{"compound": "CaAlGaTe4", "space_group": "Ama2", "method": "DFT (PBEsol)", "bulk elastic modulus [GPa]": 30}
{"compound": "Sn3SeTe2", "space_group": "P-3m1", "method": "r2SCAN meta-GGA", "bulk elastic modulus [GPa]": 47}